Q: What does VASP (LDA) give for 40 nm As-doped Si (5×10²⁰ cm⁻³) on B-doped Si (1×10¹⁸ cm⁻³) after annealing at 1250 °C for 0.003 s with 5 times the interstitial concentration?
A: The sheet resistance R$_{s}$ is 133 Ω/sq and the active surface dopant concentration N$_{s}$ is 27.9 10¹⁹ cm⁻³.

Task: estimate the PBE result for Pt1 V9 (space group P4/m).
Answer: mass density 8.00 g/cm³, decomposition energy (negative if stable) 2 meV atom⁻¹, crystal binding energy relative to isolated atoms 5.59 eV/atom and density of states at the Fermi energy 0.99 per eV per atom

Q: What does r²SCAN+rVV10 give for the (10$\bar{1}$3) face of Hf1 Se1 Te1 Tl1 (space group P3m1)?
A: The surface energy is 0.38 J m⁻².

Q: What does r2SCAN give for Al1 Bi2 Ge1 Zr2 (space group P$\bar{4}$m2)?
A: The formation energy from the elements is -0.38 eV/atom.